transition-state theory on rev-vdW-DF2//r2SCAN+rVV10 run on OH-terminated a-SiO2, 4.1 OH/nm², etch step (*O)2Si(OH)2 + HF(g) → (*O)SiF(OH)2 + *OH (HF breaking the Si-O back bond), Si site with initial Si–O bond lengths of 1.60, 1.63, 1.64 and 1.64 Å, cell area 1.45 nm² (remark: r2SCAN+rVV10 missed its lab check on barriers; one patch of a glass that a learned potential made; one site of one small amorphous model; the surface is metastable, as it has a lower form) finished: log10 k (k in s⁻¹) at 25 °C, starting from the adsorbed state = -7.2, log10 k (k in s⁻¹) at 250 °C, starting from the adsorbed state = 1.2, log10 k (k in s⁻¹) at 600 °C, starting from the adsorbed state = 5.7